DFT results

amorphous SiO2 surface with an OH density of 4.1 nm⁻², MoCl5 adsorbed on a full inhibitor layer of (3-aminopropyl)triethoxysilane (bound by APTES + H* → SiC7H18NO2* + C2H6O; 1.4 per nm²), less one molecule per cell,, slab cell with a surface area of 1.45 nm² by rev-vdW-DF2//r²SCAN+rVV10 (remark: not checked against measurements; one patch of a glass that a learned potential made; the slab has a lower form) -> molecular adsorption energy (negative if bound) -1.26 eV
clean (0001) surface of ruthenium, (2,4-dimethylpentadienyl)(ethylcyclopentadienyl)ruthenium adsorbed on a full inhibitor layer of acetic acid (bound by AcOH → C2H3O2* + ½ H2; 7.6 per nm²), slab cell with a surface area of 1.57 nm² by r²SCAN+rVV10 (remark: not checked against measurements) -> molecular adsorption energy (negative if bound) -0.52 eV
clean (111) surface of copper, RuO4 adsorbed on a full inhibitor layer of 1,3-dimethylimidazol-2-ylidene (bound by IMe → C5H7N2* + ½ H2; 3.4 per nm²), slab cell with a surface area of 1.48 nm² by rev-vdW-DF2//r²SCAN+rVV10 (remark: not checked against measurements; the inhibitors move aside, over an unknown barrier) -> molecular adsorption energy (negative if bound) -2.38 eV
amorphous Al2O3 with 7.2 OH per nm², Mo(CO)6 adsorbed on a full inhibitor layer of trichloro(propyl)silane (bound by Si(nPr)Cl3 + H* → SiC3H7Cl2* + HCl; 2.7 per nm²), less one molecule per cell,, 1.11 nm² cell by HSE06-D3(BJ)//r²SCAN+rVV10 (remark: not checked against measurements; one patch of a glass that a learned potential made; the slab has a lower form) -> molecular adsorption energy (negative if bound) -0.92 eV
native-oxide model for ruthenium consisting of a disordered RuO2 layer on Ru(0001) with 3.8 OH per square nanometre, H2 adsorbed, slab cell with a surface area of 1.57 nm² by RPBE//r²SCAN+rVV10 (remark: not checked against measurements; its electronic state is in doubt; one patch of a glass that a learned potential made) -> molecular adsorption energy (negative if bound) 0.19 eV
Si(100)-(2×1), with one Cl on each dimer atom, SiH3Cl adsorbed, 1.18 nm² cell by rev-vdW-DF2//r²SCAN+rVV10 (remark: not checked against measurements) -> molecular adsorption energy (negative if bound) -0.19 eV
TiN (100), bare, bis(cyclopentadienyl)ruthenium adsorbed on a full inhibitor layer of butylphosphonic acid (bound by BuPO3H2 → PC4H10O3* + ½ H2; 5.6 per nm²), slab cell with a surface area of 1.78 nm² by optB88-vdW//r²SCAN+rVV10 (remark: not checked against measurements; its electronic state is in doubt) -> molecular adsorption energy (negative if bound) -0.57 eV
amorphous Si3N4 with 4.3×10¹⁴ cm⁻² NH2 and 4.3×10¹⁴ cm⁻² NH, tetrakis(tert-butoxo)hafnium adsorbed on a full inhibitor layer of acetylacetone (enol) (bound by Hacac + NH2* → C5H7O2* + NH3; 3.4 per nm²), slab cell with a surface area of 1.16 nm² by r²SCAN+rVV10 (remark: not checked against measurements; crowded by its periodic images; one patch of a glass that a learned potential made; the slab has a lower form) -> molecular adsorption energy (negative if bound) -1.01 eV
amorphous Ta2O5 surface with an OH density of 4.7 nm⁻², HfCl4 adsorbed, slab cell with a surface area of 1.27 nm² by HSE06-D3(BJ)//r²SCAN+rVV10 (remark: not checked against measurements; one patch of a glass that a learned potential made; the slab has a lower form) -> molecular adsorption energy (negative if bound) -2.33 eV
bare Mo(110), (diethylamino)trimethylsilane adsorbed, 1.12 nm² cell by optB88-vdW//r²SCAN+rVV10 (remark: not checked against measurements) -> molecular adsorption energy (negative if bound) -1.03 eV
clean (111) surface of platinum, MoCl5 adsorbed on a full inhibitor layer of trimethoxy(propyl)silane (bound by Si(nPr)(OMe)3 → SiC6H15O3* + ½ H2; 1.8 per nm²), less one molecule per cell,, slab cell with a surface area of 1.67 nm² by rev-vdW-DF2//r²SCAN+rVV10 (remark: not checked against measurements; its electronic state is in doubt) -> molecular adsorption energy (negative if bound) -3.00 eV
amorphous HfO2 surface with an OH density of 6.7 nm⁻², bis(cyclopentadienyl)dimethylhafnium adsorbed on a full inhibitor layer of butanethiol (bound by BuSH + OH* → C4H9S* + H2O; 3.3 per nm²), less one molecule per cell,, slab cell with a surface area of 1.19 nm² by r²SCAN+rVV10 (remark: not checked against measurements; one patch of a glass that a learned potential made) -> molecular adsorption energy (negative if bound) -0.81 eV